C15 TiCo2 [Fd-3m] by r2SCAN → absorption of a small sphere in water (400 to 700 nm) 11 μm²/μm³, absorption of a small sphere in water (700 to 1350 nm) 3.6 μm²/μm³
trigonal Pd2PtBi6 [P-31m] by r2SCAN+rVV10 → absorption of a small sphere in water (400 to 700 nm) 13 μm²/μm³, absorption of a small sphere in water (700 to 1350 nm) 3.1 μm²/μm³
tetragonal Ta5Mo4Au [P4/mmm] by r2SCAN → absorption of a small sphere in water (400 to 700 nm) 12 μm²/μm³, absorption of a small sphere in water (700 to 1350 nm) 4.0 μm²/μm³
tetragonal Zr2As3Se [P4mm] by r2SCAN → absorption of a small sphere in water (400 to 700 nm) 11 μm²/μm³, absorption of a small sphere in water (700 to 1350 nm) 4.5 μm²/μm³